Calculated properties

compound, space group, case, method, result
V3Sn, Pm-3n, (210) surface, r²SCAN, E_surf 1.98 J m-2
Mn3Fe4V6O24, P-1, -, r2SCAN+U, "Λ50 (r2SCAN+U phonon BTE, 300 K) 9.6 nm; r2SCAN+U BTE 4ph share of heat-carrying phonon scattering at T = 300 K 14.2 %"
kyanite-type Al2GeO5, #2, -, r²SCAN, "lattice thermal conductivity along the a axis at 300 K from the Boltzmann transport equation with r2SCAN 22.67 W/mK; r2SCAN lattice thermal conductivity κL in the b direction at 300 K from the phonon Boltzmann equation 19.52 W/mK; c-axis lattice thermal conductivity at 300 K from the Boltzmann transport equation with r2SCAN 22.23 W/mK; phonon mean free path at 50% cumulative lattice thermal conductivity at 300 K (BTE, r2SCAN) 123.8 nm; lattice contribution to the thermal conductivity at 300 K (directional average, single isotope per element, r2SCAN + BTE) 21.78 W/mK; four-phonon contribution to the total scattering rate of heat-carrying phonons at 300 K (BTE, r2SCAN) 1.7 %"
aluminum monoselenide, #187, -, r2SCAN+rVV10, average volume per atom 25.0 Å³/atom